Calculated properties

InB2N3 (Cmcm) was studied in DFT-LDA (remark: doubtful: it includes the strain energy of another functional's geometry), where its formation energy equals -0.6 eV/atom.
Within DFT (PBE), Ta2Te5 (I4/mmm) is found to have a formation energy of 0.2 eV/atom.
TaNiGa2 (I4/mmm) was studied in SevenNet-l3i5 (machine-learned potential), where its formation energy equals -0.1 eV/atom.
When SnO2 (P42/mnm) is measured, the formation enthalpy is -577.6 kJ/mol, or -1.995 eV/atom (tetragonal, 298.15 K). cassiterite (SnO2) was studied in TPSS (remark: doubtful: it includes the strain energy of another functional's geometry), where its formation energy equals -1.7 eV/atom.
Within r2SCAN+rVV10, TiMoS4 (Cm) (remark: doubtful: it includes the strain energy of another functional's geometry) is found to have a formation energy of -1.2 eV/atom.
HfTi3O8 (C222) was studied in DFT (PBE), where its formation energy equals -3.2 eV/atom.
Co3Pd (P-6m2) was studied in DFT-LDA (remark: doubtful: it includes the strain energy of another functional's geometry), where its formation energy equals 0.1 eV/atom.
Within PET-OMat-S (machine-learned potential), CdZnS2 (Cm) is found to have a formation energy of -0.7 eV/atom.
TiTa2Nb3N6 (P3m1) was studied in LAK (remark: doubtful: it includes the strain energy of another functional's geometry), where its formation energy equals -1.3 eV/atom.
Within r2SCAN meta-GGA, Ca3NbCAs2 (P-6m2) is found to have a formation energy of -0.5 eV/atom.
WMoS2Se2 (P3m1) was studied in PBE+D3(BJ), where its formation energy equals -0.8 eV/atom.
Mg4Zn3O7 (R-3m) (R-3m order with 43% unlike pairs) was studied in vdW-DF2 (remark: doubtful: it includes the strain energy of another functional's geometry), where its formation energy equals -2.5 eV/atom.
Mn3Fe3Cd2 (P-6m2) was studied in PET-OMat-S (machine-learned potential), where its formation energy equals 0.3 eV/atom.
Within MACE-MPA-0 (machine-learned potential), SnZnTe2 (Cm) is found to have a formation energy of -0.3 eV/atom.
PtCuAl5 (Cm) was studied in r2SCAN meta-GGA, where its formation energy equals -0.4 eV/atom.
Within PBE+U, FeZnTi2O6 (P1) is found to have a formation energy of -2.8 eV/atom.